First-principles data

At the DFT-HSE06 level, AuHg₂AlS₄ (#121) (remark: without LO-TO splitting) shows a highest phonon wavenumber at q = 0 (without LO–TO splitting) of 416 cm⁻¹.
At the DFT-PBEsol level, YRhInGa4 (P4/mmm) shows a frequency of the lowest Γ-point optical mode (negative values denote imaginary frequencies) of 85.87 cm⁻¹, a ρab (phonon-limited, 300 K) of 12.68 μΩ cm, a c-axis resistivity due to electron-phonon scattering at 300 K of 18.77 μΩ cm, an EPC constant λ of 0.288 and a conduction-electron mean free path at 300 K of 12.21 nm.